{"formula": "the reactant complex of the gas-phase ligand exchange MoHCp(CO)3 + AlCl3 → MoHCl(CO)3 + AlCpCl2", "case": "singlet", "xc": "ωB97M-V//ωB97X-D3(BJ)", "remark": "not checked against measurements", "enthalpy at 298 K relative to the separated reactants [kJ/mol]": -75.3}